DFT results

compound & symmetry & theory & result \\
\hline
(001)-oriented I$_{6}$PdTl$_{4}$ surface & P4/mnc, no. 128 & r²SCAN+rVV10 & surface energy 0.26 J/m² \\
Ge$_{5}$P$_{12}$Te$_{5}$ & Pm, no. 6 & r²SCAN+rVV10 & net moment 0.00 μB per atom \\
O$_{12}$Pb$_{2}$SrW$_{2}$Zn$_{3}$ & I4$_{1}$/acd, no. 142 & r²SCAN+U & density 7.84 g/cm³; energy above competing phases 27 meV/atom \\
AuSbSr$_{2}$ & Fm$\bar{3}$m, no. 225 & r2SCAN & density 6.69 g/cm³; cohesive energy 3.46 eV/atom \\